Simulation summary

Task: estimate the LAK result for Zr5ZnSn3 in P63/mcm (r2SCAN-relaxed structure).
Answer: ballistic conductance per area (across the (0001) plane) 0.510 ×10¹⁵ S/m², ballistic conductance per area (across the (10-10) plane) 0.222 ×10¹⁵ S/m², ballistic conductance per area (across the (11-20) plane) 0.225 ×10¹⁵ S/m² and ballistic conductance per area (across the (10-11) plane) 0.438 ×10¹⁵ S/m²